DFT results

At the r²SCAN level, CeCoGe2 in No. 63 shows a formation energy from the elements of -0.6 eV atom⁻¹.
According to r²SCAN, Mg2HgGe in No. 225 has a formation energy from the elements of -0.1 eV atom⁻¹.
According to r²SCAN, CaMnIrP2 in No. 119 has a formation energy from the elements of -0.9 eV atom⁻¹.
At the r²SCAN level, CuAu3Ga2 in No. 59 shows a formation energy from the elements of -0.1 eV atom⁻¹.
At the r²SCAN level, SrRh2F11 in No. 140 shows a formation energy from the elements of -2.2 eV atom⁻¹.
At the r²SCAN level, TlCmW2O8 in C2/c shows a formation energy from the elements of -2.5 eV atom⁻¹.
According to r²SCAN, CaMgCu in No. 63 has a formation energy from the elements of -0.1 eV atom⁻¹.
At the r²SCAN level, BaAuGa2Sn in No. 44 shows a formation energy from the elements of -0.6 eV atom⁻¹.
At the r²SCAN level, Ta4ZnGaC2 in No. 187 shows a formation energy from the elements of -0.5 eV atom⁻¹.
According to r²SCAN, Sr2Zn7 in No. 166 has a formation energy from the elements of -0.2 eV atom⁻¹.
According to r²SCAN, LaSc5 in No. 8 has a formation energy from the elements of 0.1 eV atom⁻¹.
At the r²SCAN level, Y4Pd12In in No. 229 shows a formation energy from the elements of -0.8 eV atom⁻¹.
According to r²SCAN, MgZr4Au5 in No. 123 has a formation energy from the elements of -0.5 eV atom⁻¹.
According to r²SCAN, K3Y3TcO8 in No. 166 has a formation energy from the elements of -2.8 eV atom⁻¹.
According to r2SCAN+rVV10, TiCl4 in No. 14 has a formation energy from the elements of -1.9 eV atom⁻¹.
At the r2SCAN+rVV10 level, Ta2MoTe6 in No. 12 shows a formation energy from the elements of -0.4 eV atom⁻¹.